First-principles data

Q: What does ωB97M-V//r²SCAN+rVV10 give for the reaction Zr* + 4 F* + 2 HI(g) → Zr vacancy + ZrF2I2(g) + 2 HF(g) at a top Zr atom (originally bonded to 6 F; already out on the surface, 6.4 Å from its lattice site) on fluorinated (-111)-oriented slab of monoclinic ZrO2 with 18.0 × 10¹⁴ fluorine atoms per cm² (rebuilt surface, 1.33 nm² simulation cell) (remark: r2SCAN+rVV10 missed its lab check on which materials etch; the surface has many rebuilt forms, and lower ones may exist; the surface is metastable, as it has a lower form)?
A: The overall energy of reaction per atom etched is 3.25 eV.